{"formula": "In3Al2BiSb4", "sg": "R3m", "xc": "HSE06+D3", "calculated least direct gap [eV]": 0.78, "density [g/cm³]": 5.73, "energy above competing phases [meV/atom]": 43}
{"formula": "KMg3AlSi3O10(OH)2", "sg": "P1", "xc": "DFT-HSE06", "calculated least direct gap [eV]": 6.13}
{"formula": "Y3NiRh2(010)", "sg": "Cmcm", "case": "no spin", "xc": "DFT-r2SCAN", "work function [eV]": 3.0}
{"formula": "Mg2FeIrO6", "sg": "R3", "xc": "DFT-r2SCAN", "remark": "the magnetic order is undecided", "largest atomic moment [μB]": 3.66, "magnetisation [T]": 0.34, "size of the spin polarisation at Fermi level [%]": 100}
{"formula": "ordered Hg0.75Cd0.25Te(210)", "sg": "P-43m", "xc": "r2SCAN+rVV10", "surface energy [J/m²]": 0.3}
{"formula": "MgHBr", "sg": "R-3m", "xc": "r2SCAN+rVV10", "density [g/cm³]": 3.26, "energy above competing phases [meV/atom]": 89, "cohesive energy [eV/atom]": 2.78}
{"formula": "NaPrSnSe3", "sg": "C2", "xc": "r2SCAN+rVV10", "shear modulus [GPa]": 25, "Young's modulus [GPa]": 63}
{"formula": "LiCaPO4 (lithium calcium phosphate)", "sg": "P31c", "xc": "DFT-PBEsol", "density [g/cm³]": 2.90}